First-principles data

Q: What does LDA on r2SCAN+rVV10 geometries give for a free-standing (101) film of 7 cation layers cut from monoclinic (P21/c) ZrO2 (bare) (remark: not checked against measurements)?
A: The surface energy per unit area (mean of both faces) is 1.86 J m⁻², the energy with respect to the bulk monoclinic (P21/c) phase is 688.6 meV per cation and the size of the vacuum-level shift from one face to the other is 0.00 eV.

Q: What does HSE06 on r2SCAN+rVV10 geometries give for a substrate-free HfO2 film with a thickness of 8 cation layers, cut parallel to the (011) plane of the polar Pca21 crystal (polar c axis, -1.5% in-plane biaxial strain, 1 OH⁻ on the P+ face and 1 H⁺ on the P− face per 36 Å²) (remark: not checked against measurements)?
A: The surface energy per unit area (mean of both faces, relative to the equally strained crystal and free H2O at 0 K) is 1.11 J m⁻², the energy relative to the bulk monoclinic (P21/c) phase without strain and free H2O at 0 K is 404.5 meV per cation and the bulk energy difference ΔE (equally strained parent crystal minus unstrained monoclinic P21/c) is 93.6 meV per cation.